Task: estimate the r2SCAN with spin–orbit coupling result for LiPdGa2 [Fm-3m] (r2SCAN structure).
Answer: specific Sharvin conductance, (001) plane 0.633 ×10¹⁵ S/m², specific Sharvin conductance, (110) plane 0.644 ×10¹⁵ S/m² and specific Sharvin conductance, (111) plane 0.672 ×10¹⁵ S/m²

Q: What does r²SCAN give for ZrNi2Si2 [I4/mmm] (r2SCAN structure)?
A: The specific Sharvin conductance, (001) plane is 0.908 ×10¹⁵ S/m², the specific Sharvin conductance, (100) plane is 0.699 ×10¹⁵ S/m², the specific Sharvin conductance, (110) plane is 0.671 ×10¹⁵ S/m², the specific Sharvin conductance, (101) plane is 0.747 ×10¹⁵ S/m² and the specific Sharvin conductance, (111) plane is 0.682 ×10¹⁵ S/m².

Task: estimate the PBEsol result for V3CAs [Cmcm] (r2SCAN structure, axes a < c < b).
Answer: specific Sharvin conductance, (111) plane 0.664 ×10¹⁵ S/m²

Q: What does LAK give for B20 PtAl (remark: not checked against measurements)?
A: The specific Sharvin conductance, (001) plane is 0.191 ×10¹⁵ S/m², the specific Sharvin conductance, (110) plane is 0.185 ×10¹⁵ S/m², the specific Sharvin conductance, (111) plane is 0.190 ×10¹⁵ S/m² and the mean ballistic G/A, averaged over all planes is 0.188 ×10¹⁵ S/m².

Q: What does r²SCAN give for LaOs2Si2 [I4/mmm] (remark: not checked against measurements)?
A: The specific Sharvin conductance, (001) plane is 0.622 ×10¹⁵ S/m², the specific Sharvin conductance, (100) plane is 0.376 ×10¹⁵ S/m², the specific Sharvin conductance, (110) plane is 0.382 ×10¹⁵ S/m², the specific Sharvin conductance, (101) plane is 0.425 ×10¹⁵ S/m², the specific Sharvin conductance, (111) plane is 0.389 ×10¹⁵ S/m² and the mean ballistic G/A, averaged over all planes is 0.467 ×10¹⁵ S/m².

Task: estimate the r²SCAN result for Hf3Ni4Ge4 [Immm] (r²SCAN geometry, a < b < c setting).
Answer: specific Sharvin conductance, (001) plane 0.135 ×10¹⁵ S/m², specific Sharvin conductance, (100) plane 0.237 ×10¹⁵ S/m², specific Sharvin conductance, (010) plane 0.185 ×10¹⁵ S/m², specific Sharvin conductance, (110) plane 0.228 ×10¹⁵ S/m², specific Sharvin conductance, (101) plane 0.234 ×10¹⁵ S/m² and specific Sharvin conductance, (011) plane 0.187 ×10¹⁵ S/m²

Task: estimate the r²SCAN result for Sc3Ni4Ge4 [Immm] (r2SCAN structure, axes a < b < c).
Answer: specific Sharvin conductance, (111) plane 0.359 ×10¹⁵ S/m²

Task: estimate the LAK result for Ca2MgPt2 [Immm] (r²SCAN geometry, a < b < c setting).
Answer: specific Sharvin conductance, (111) plane 0.542 ×10¹⁵ S/m²

Task: estimate the r2SCAN with spin–orbit coupling result for Zr5Sn3P [P63/mcm] (DFT-r2SCAN optimised crystal structure).
Answer: specific Sharvin conductance, (0001) plane 0.360 ×10¹⁵ S/m², specific Sharvin conductance, (10-10) plane 0.235 ×10¹⁵ S/m², specific Sharvin conductance, (11-20) plane 0.238 ×10¹⁵ S/m² and specific Sharvin conductance, (10-11) plane 0.331 ×10¹⁵ S/m²

Task: estimate the r²SCAN result for inverse perovskite Sc3InN (DFT-r2SCAN optimised crystal structure).
Answer: specific Sharvin conductance, (001) plane 0.389 ×10¹⁵ S/m², specific Sharvin conductance, (110) plane 0.371 ×10¹⁵ S/m² and specific Sharvin conductance, (111) plane 0.372 ×10¹⁵ S/m²

Task: estimate the LAK result for Nb3Rh [Pm-3n] (DFT-r2SCAN optimised crystal structure).
Answer: specific Sharvin conductance, (001) plane 0.472 ×10¹⁵ S/m², specific Sharvin conductance, (110) plane 0.487 ×10¹⁵ S/m² and specific Sharvin conductance, (111) plane 0.511 ×10¹⁵ S/m²

Task: estimate the PBEsol result for AuCu3-type YTl3 [Pm-3m] (DFT-r2SCAN optimised crystal structure).
Answer: specific Sharvin conductance, (001) plane 0.635 ×10¹⁵ S/m², specific Sharvin conductance, (110) plane 0.641 ×10¹⁵ S/m² and specific Sharvin conductance, (111) plane 0.630 ×10¹⁵ S/m²

Task: estimate the HSE06 result for YZn3 [Pnma] (r2SCAN structure, axes b < a < c).
Answer: specific Sharvin conductance, (111) plane 0.459 ×10¹⁵ S/m²

Q: What does HSE06 give for ZrCu5 [F-43m] (r2SCAN structure)?
A: The specific Sharvin conductance, (001) plane is 0.657 ×10¹⁵ S/m², the specific Sharvin conductance, (110) plane is 0.694 ×10¹⁵ S/m² and the specific Sharvin conductance, (111) plane is 0.685 ×10¹⁵ S/m².

Q: What does PBEsol give for TaRh2 [Pnma] (r2SCAN-relaxed structure, b < a < c)?
A: The specific Sharvin conductance, (111) plane is 0.310 ×10¹⁵ S/m².

Q: What does HSE06 give for W2OsB2 [Pnnm] (crystal structure from r2SCAN, cell edges c, a, b in order of increasing length)?
A: The specific Sharvin conductance, (001) plane is 0.620 ×10¹⁵ S/m², the specific Sharvin conductance, (100) plane is 0.407 ×10¹⁵ S/m², the specific Sharvin conductance, (010) plane is 0.476 ×10¹⁵ S/m², the specific Sharvin conductance, (110) plane is 0.440 ×10¹⁵ S/m², the specific Sharvin conductance, (101) plane is 0.586 ×10¹⁵ S/m² and the specific Sharvin conductance, (011) plane is 0.609 ×10¹⁵ S/m².

Q: What does r²SCAN give for Mo3NiB3 [Cmcm] (r²SCAN geometry, a < b < c setting)?
A: The specific Sharvin conductance, (001) plane is 0.490 ×10¹⁵ S/m², the specific Sharvin conductance, (100) plane is 0.488 ×10¹⁵ S/m², the specific Sharvin conductance, (010) plane is 0.529 ×10¹⁵ S/m², the specific Sharvin conductance, (110) plane is 0.503 ×10¹⁵ S/m², the specific Sharvin conductance, (101) plane is 0.491 ×10¹⁵ S/m² and the specific Sharvin conductance, (011) plane is 0.538 ×10¹⁵ S/m².

Task: estimate the LAK result for PtPb2 [I4/mcm] (DFT-r2SCAN optimised crystal structure).
Answer: specific Sharvin conductance, (001) plane 0.425 ×10¹⁵ S/m², specific Sharvin conductance, (100) plane 0.589 ×10¹⁵ S/m², specific Sharvin conductance, (110) plane 0.591 ×10¹⁵ S/m², specific Sharvin conductance, (101) plane 0.499 ×10¹⁵ S/m² and specific Sharvin conductance, (111) plane 0.527 ×10¹⁵ S/m²

Task: estimate the r²SCAN result for Pd2In3 [P-3m1] (DFT-r2SCAN optimised crystal structure).
Answer: specific Sharvin conductance, (0001) plane 0.421 ×10¹⁵ S/m², specific Sharvin conductance, (10-10) plane 0.539 ×10¹⁵ S/m², specific Sharvin conductance, (11-20) plane 0.524 ×10¹⁵ S/m² and specific Sharvin conductance, (10-11) plane 0.517 ×10¹⁵ S/m²

Task: estimate the PBEsol result for MoP2 [Cmc21] (r2SCAN structure, axes a < c < b).
Answer: specific Sharvin conductance, (111) plane 0.175 ×10¹⁵ S/m²

Task: estimate the LAK result for Mo2C [Pbcn] (r2SCAN structure, axes a < c < b).
Answer: specific Sharvin conductance, (001) plane 0.751 ×10¹⁵ S/m², specific Sharvin conductance, (100) plane 0.735 ×10¹⁵ S/m², specific Sharvin conductance, (010) plane 0.582 ×10¹⁵ S/m², specific Sharvin conductance, (110) plane 0.699 ×10¹⁵ S/m², specific Sharvin conductance, (101) plane 0.756 ×10¹⁵ S/m² and specific Sharvin conductance, (011) plane 0.694 ×10¹⁵ S/m²

Q: What does PBEsol give for ZrNiSi [Pnma] (r2SCAN structure, axes b < a < c)?
A: The specific Sharvin conductance, (001) plane is 0.0960 ×10¹⁵ S/m², the specific Sharvin conductance, (100) plane is 0.0763 ×10¹⁵ S/m², the specific Sharvin conductance, (010) plane is 0.102 ×10¹⁵ S/m², the specific Sharvin conductance, (110) plane is 0.0979 ×10¹⁵ S/m², the specific Sharvin conductance, (101) plane is 0.0915 ×10¹⁵ S/m² and the specific Sharvin conductance, (011) plane is 0.101 ×10¹⁵ S/m².

Q: What does r2SCAN with spin–orbit coupling give for YCoGe2 [Cmcm] (crystal structure from r2SCAN, cell edges c, a, b in order of increasing length)?
A: The specific Sharvin conductance, (001) plane is 0.694 ×10¹⁵ S/m², the specific Sharvin conductance, (100) plane is 0.596 ×10¹⁵ S/m², the specific Sharvin conductance, (010) plane is 0.300 ×10¹⁵ S/m², the specific Sharvin conductance, (110) plane is 0.585 ×10¹⁵ S/m², the specific Sharvin conductance, (101) plane is 0.653 ×10¹⁵ S/m² and the specific Sharvin conductance, (011) plane is 0.679 ×10¹⁵ S/m².

Task: estimate the LAK result for CaPd2As2 [I4/mmm] (DFT-r2SCAN optimised crystal structure).
Answer: specific Sharvin conductance, (001) plane 0.611 ×10¹⁵ S/m², specific Sharvin conductance, (100) plane 0.464 ×10¹⁵ S/m², specific Sharvin conductance, (110) plane 0.472 ×10¹⁵ S/m², specific Sharvin conductance, (101) plane 0.491 ×10¹⁵ S/m² and specific Sharvin conductance, (111) plane 0.479 ×10¹⁵ S/m²